According to DFT-LDA, a neutral Ge antisite on the Zr site in scheelite ZrGeO4 (supercell size: 24 atoms, reference: pure elements) (remark: doubtful: it includes the strain energy of another functional's geometry) has a defect formation energy of 8.40 eV.

At the MACE-MPA-0 (machine-learned potential) level, a neutral S-on-Pt antisite in SnPtS4 (Imma) (24-atom cell, from the pure elements) shows a defect formation energy of 2.93 eV.